Computed values

Q: What does transition-state theory on HSE06-D3(BJ)//r2SCAN+rVV10 with a ωB97M-V cluster correction give for the reaction Si2Cl6(g) → Si2Cl5* + Cl* (dissociative adsorption) at the two atoms of one dimer (bare Si and bare Si) on otherwise passivated Si(001)-(2×1):H surface (2.36 nm² surface cell) (remark: r2SCAN+rVV10 missed its lab check on barriers)?
A: The log10 of the rate constant of crossing the barrier in s⁻¹ (from the adsorbed state, 800 °C) is 10.6 and the log10 of the rate constant of crossing the barrier in s⁻¹ (from the adsorbed state, 1000 °C) is 10.8.

Task: estimate the transition-state theory on rev-vdW-DF2//r2SCAN+rVV10 result for the reaction O-Mo(NMe2)3* + H2O → O-Mo(NMe2)2(OH)* + HNMe2 (co-reactant's ligand exchange; following O-H* + Mo(NMe2)4 → O-Mo(NMe2)3* + HNMe2; the grafted Mo is bonded to one O of the surface) on OH-terminated α-cristobalite SiO2(101), 4.9 single SiOH/nm² (surface cell area 1.63 nm²) (remark: r2SCAN+rVV10 missed its lab check on barriers; a lower path may exist; the products lie above the transition state).
Answer: log10 of the rate constant of crossing the barrier in s⁻¹ (from the adsorbed state, 300 °C) 9.5 and log10 of the rate constant of crossing the barrier in s⁻¹ (from the adsorbed state, 400 °C) 9.8

Q: What does transition-state theory on rev-vdW-DF2//r2SCAN+rVV10 give for the reaction H* + H* → H2(g) (recombinative desorption) with one atom from each of two neighbouring top atoms that aren't dimerised (GeH-H and GeH-H) on H-covered Si(001)-2×1, with its top three layers of Ge (surface cell area 2.36 nm²) (remark: r2SCAN+rVV10 missed its lab check on barriers; a lower path may exist)?
A: The log10 of the rate constant of crossing the barrier in s⁻¹ (400 °C) is 1.0, the log10 of the rate constant of crossing the barrier in s⁻¹ (600 °C) is 4.4, the log10 of the rate constant of crossing the barrier in s⁻¹ (800 °C) is 6.6 and the log10 of the rate constant of crossing the barrier in s⁻¹ (1000 °C) is 8.0.